Calculations on a reorganized amorphous SiO2 surface with free OH sites after HCl adsorption to a coverage of 2.8 nm⁻² (in-plane supercell area: 1.45 nm2) with r2SCAN+rVV10 (remark: a rebuilt layer, which a real surface needn't reach; from a provisional projection; one patch of a glass that a learned potential made) yield a mean Cl-Si ICOHP (added Cl bonded to 1 Si) of -8.20 eV and a mean Cl-Si bond order ICOBI (added Cl bonded to 1 Si) of 0.90.